Simulation summary

* Mo2 Nb2 W1 in I4/mmm, #139, -3% uniaxial strain along [100]: LAK electronic density of states near the Fermi level (within about 0.2 eV) 0.512 states/eV per atom